{"formula": "trigonal S2Zr", "sg": "No. 164", "case": "1T polytype, shearing of (0001) planes in the [1-100] direction, other stresses allowed to relax", "xc": "optB88-vdW", "remark": "the indices depend on the axes' setting, which may be turned 180° about c from the usual one", "true shear stress (at 1.4% shear strain) [GPa]": 0.12, "true shear stress (at 3.5% shear strain) [GPa]": 0.27, "true shear stress (at 7% shear strain) [GPa]": 0.42, "true shear stress (at 8.8% shear strain) [GPa]": 0.45, "true shear stress (at 9.4% shear strain) [GPa]": 0.44, "true shear stress (at 10.5% shear strain) [GPa]": 0.44}
{"formula": "hexagonal CW", "sg": "No. 187", "case": "WC-type, (0001)[1-100] shear under a constant hydrostatic pressure of 8 GPa, other stress components relaxed, stress and strain relative to the hydrostatic state", "xc": "DFT-r2SCAN", "true shear stress (at 1.4% shear strain) [GPa]": 4.71, "true shear stress (at 3.5% shear strain) [GPa]": 11.7, "true shear stress (at 7% shear strain) [GPa]": 22.7, "true shear stress (at 10.5% shear strain) [GPa]": 32.2, "true shear stress (at 12.2% shear strain) [GPa]": 35.8, "true shear stress (at 14% shear strain) [GPa]": 38.7}
{"formula": "cubic NZr", "sg": "No. 225", "case": "under (110)[001] shear, all other stress components relaxed", "xc": "RPBE", "remark": "past the first instability in r2SCAN", "true shear stress (at 35% shear strain) [GPa]": 44.4, "true shear stress (at 38.5% shear strain) [GPa]": 46.7, "true shear stress (at 40.2% shear strain) [GPa]": 47.4, "true shear stress (at 42% shear strain) [GPa]": 47.1, "true shear stress (at 45.5% shear strain) [GPa]": 44.9}
{"formula": "cubic RuSi", "sg": "No. 221", "case": "under (110)[001] shear, all other stress components relaxed", "xc": "RPBE", "remark": "past the first instability in r2SCAN", "true shear stress (at 35% shear strain) [GPa]": 14.4, "true shear stress (at 38.5% shear strain) [GPa]": 14.3, "true shear stress (at 42% shear strain) [GPa]": 14.0}
{"formula": "cubic Nb", "sg": "No. 229", "case": "under (110)[1-10] shear, all other stress components relaxed", "xc": "DFT-r2SCAN", "true shear stress (at 1.4% shear strain) [GPa]": 0.83, "true shear stress (at 3.5% shear strain) [GPa]": 1.98}
{"formula": "BAs", "sg": "F-43m", "case": "in shear on (110) along [001], other stresses relaxed", "xc": "RPBE", "true shear stress (at 21% shear strain) [GPa]": 25.9, "true shear stress (at 23.2% shear strain) [GPa]": 26.3, "true shear stress (at 24.5% shear strain) [GPa]": 26.2, "true shear stress (at 25.4% shear strain) [GPa]": 25.8, "true shear stress (at 26.2% shear strain) [GPa]": 24.8, "true shear stress (at 28% shear strain) [GPa]": -1.27}
{"formula": "trigonal Al3Ni2", "sg": "No. 164", "case": "D5₁₃ structure, (0001)[-12-10] shear, all other stress components relaxed", "xc": "DFT-PBEsol", "remark": "the indices depend on the axes' setting, which may be turned 180° about c from the usual one", "true shear stress (at 18.6% shear strain) [GPa]": 14.3, "true shear stress (at 19.2% shear strain) [GPa]": 14.2, "true shear stress (at 20.1% shear strain) [GPa]": 13.8, "true shear stress (at 21% shear strain) [GPa]": 10.7}
{"formula": "cubic RhSi", "sg": "No. 198", "case": "B20 structure, shear on the (001) plane in the [010] direction, all other stress components relaxed to zero", "xc": "DFT-PBEsol", "true shear stress (at 1.4% shear strain) [GPa]": 1.43, "true shear stress (at 3.5% shear strain) [GPa]": 3.54, "true shear stress (at 7% shear strain) [GPa]": 6.80, "true shear stress (at 10.5% shear strain) [GPa]": 9.44, "true shear stress (at 12.2% shear strain) [GPa]": 10.4, "true shear stress (at 14% shear strain) [GPa]": 11.0}